Crystal	System	Method	Remark	Size of the largest atomic moment that opposes the main one (in its PAW sphere) [μB]	Size of the largest atomic moment (in its PAW sphere) [μB]
single Cl₂ molecule on free-standing graphene with a 6-atom ring vacancy	chemisorbed, molecule dissociated	rev-vdW-DF2 on r²SCAN+rVV10 geometries	one such state, which may not be the lowest	0.49	0.49